{"compound": "cubic ZnS", "system": "Rh-for-Zn substitution (Rh_{Zn})", "method": "DD-RSH-CAM", "E_ZPL (hole capture, initial charge -1) [eV]": 2.86, "Franck–Condon shift for hole capture at charge -1 [eV]": 0.46, "mean phonon energy of the q → q + 1 hole-capture transition with q = -1 [meV]": 24, "lower bound to the Huang-Rhys S factor for hole capture at a centre in charge state -1": 19.4, "classical barrier ΔEb for non-radiative hole capture in the -1 charge state [eV]": 3.11, "emission maximum assuming radiative hole capture by a center of charge -1 [eV]": 2.39}
{"compound": "CuAu-ordered GaAlAs2", "space_group": "P-4m2", "system": "Pd on Ga's site, an ordered alloy", "method": "DD-RSH-CAM", "ZPL position for electron capture by a center of charge 0 [eV]": 1.32, "Franck–Condon shift for electron capture at charge 0 [eV]": 0.13, "average phonon energy for electron capture in charge state 0 [meV]": 30, "HR factor S, lower limit (e⁻ capture, charge state 0)": 4.3, "classical NMP barrier (e⁻ capture, initial charge state 0) [eV]": 2.80, "luminescence band maximum for radiative capture of an electron by the defect with charge 0 [eV]": 1.20}